DFT results

| Formula | Space group | Method | Volume [Å³ per atom] |
|---|---|---|---|
| AlCd2AsS2 | R3m | r2SCAN+rVV10 | 24.7 |